Calculated properties

Crystal & Symmetry & Functional & Remark & Formation energy [eV/atom] \\
\hline
K1 La2 Nb1 O6 & No. 12 & MACE-MPA-0 (machine-learned potential) & - & -3.17 \\
InGaNAs & R3m & SCAN & doubtful: it includes the strain energy of another functional's geometry & -0.01 \\
Sb1 Sc1 Se1 Te2 & No. 12 & rVV10 & - & -0.79 \\
Ba1 Ca1 S1 Se3 Sr2 & No. 6 & AM05 & - & -2.00 \\
Ga1 Ge1 Si2 & No. 8 & HSE06 & - & 0.28 \\
Al3 Cu1 Ru2 & No. 65 & vdW-DF-C09 & - & -0.55 \\
As3 In5 P2 & No. 8 & PBEsol & - & -0.20 \\
Mo3 N8 W1 & No. 187 & HSE06 & - & -0.29 \\